DFT results

DD-PBE0 on HSE06 geometries predicts that a substitutional F impurity at the O site adjacent to a substitutional Sr impurity at the Hf site in monoclinic HfO2 (charge 0, spin 1/2, on the O site with 3 Hf at a mean 2.08 Å, about C1 symmetry, nucleus: Hf with 7 O at 1.97 to 2.32 Å, 2.1 Å from the atom with the most spin) (remark: this charge is never the stable one; the isotropic part lacks core polarization) has an isotropic hyperfine coupling constant of ¹⁷⁷Hf of -22.4 MHz and a ¹⁷⁷Hf anisotropic hyperfine parameter b (A∥ = a + 2b) of -1.09 MHz.